Calculated properties

| crystal | symmetry | theory | result |
|---|---|---|---|
| GaZn2O2N | Cmc21 | r²SCANh | static dielectric constant κ 9.2 |
| MnZn3S4 | P3m1 | HSE06, on the structure from r²SCAN | clamped-ion dielectric permittivity ε(∞) 5.12 |